Simulation summary

Formula & Symmetry & Case & Method & Remark & Result & observed \\
\hline
orthorhombic RuWO5 & #38 & S incorporated on the O sublattice (next to 2 Ru and 1 W), 1 out of 20 & HSE06 & doubtful: the cells may differ in a second way, such as a distortion that only some of them made, so their differences needn't come from the stated change & substitution energy 2.5 eV & - \\
Zr3Pd4 & R-3 & Cu substituting for Pd (site 2 of 3), 1 in 16 & HSE06 & - & density of states within about 0.4 eV of the Fermi level 0.517 states/eV per atom & - \\
Ga2Al4P3Sb3 & Pm & neutral Al-on-Sb antisite (next to 4 Al), 48-atom cell & HSE06 & - & calculated widest gap near the Fermi level 0.258 eV; calculated gap between filled and empty levels 0.000 eV & - \\
Sn2STe & Pmc21 & - & PBEsol & - & volume 28 Å³ per atom & - \\
monoclinic WO3 & P21/c & Ge substituting for W (site 2 of 2), 1 in 8 & LAK & doubtful: it includes the strain energy of another functional's geometry & substitution energy 6.9 eV & - \\
tetragonal iron digermanide (FeGe2) & #140 & Re incorporated on the Ge sublattice, 1 out of 16 & PBEsol & - & density of states within about 0.4 eV of the Fermi level 0.650 states/eV per atom; spin polarisation near the Fermi level -25.41 %; net spin moment of the cell 7.655 μB; largest spin moment on one atom 1.303 μB & - \\
cubic perovskite strontium titanium oxide & - & Se incorporated on the O sublattice, 1 out of 24 & SCAN+rVV10 & doubtful: the cell's symmetry or starting geometry may have kept it from a lower structure & calculated widest gap near the Fermi level 1.587 eV; calculated gap between filled and empty levels 1.587 eV & undoped SrTiO3 (perovskite, Pm-3m): band gap 3.25 eV (indirect) \\
HfO2 & Pmn21 & (100) surface, 3.4 Å film & HSE06 & - & electron affinity 2.6 eV & HfO2 (phase not stated): electron affinity 2.7 eV \\
monoclinic La2Ni2Ga & #15 & (010) surface, slab thickness = 8.2 Å & vdW-DF-C09 & - & work function 2.5 eV & - \\
monoclinic nickel disulfide (NiS2) & #14 & free-standing 2D crystal, number of layers: 2 & HISS & - & electron affinity 3.8 eV & - \\
monoclinic Cs2LaBiSe4 & #10 & Zn incorporated on the Bi sublattice, 1 out of 4 & HSE06 & - & net spin moment of the cell 1 μB; largest spin moment on one atom 0.277 μB & - \\
hexagonal uranium(V,VI) oxide & - & - & PBEsol & - & lattice constant a 6.760 Å; lattice constant c 4.125 Å & - \\
Ca2MgO3 & Immm & (100) surface, 9.7 Å film & PBEsol & - & surface energy 1.7 J/m² & - \\
rhombohedral Ti6Ni7 & #166 & (10-11) surface, slab thickness = 12.1 Å & r2SCAN+rVV10 & - & density of states within about 0.2 eV of the Fermi level 1.193 states/eV per atom & - \\
beta-magnesium molybdate & - & P incorporated on the Mg sublattice (site 2 of 2), 1 out of 4 & BLYP & - & net spin moment of the cell 0.999 μB; largest spin moment on one atom 0.319 μB & - \\
CaPtSi & P213 & - & r2SCAN+SOC & - & density of states within about 0.4 eV of the Fermi level 0.246 states/eV per atom & - \\